platinum solute at the Σ5 (310)[001] coincidence-site-lattice symmetric tilt boundary in bcc molybdenum, 0.78 nm² per solute atom by r2SCAN meta-GGA (remark: this method missed its lab check) → impurity segregation energy from substitutional solution in bulk molybdenum, energetically most favourable site (negative if bound) -0.91 eV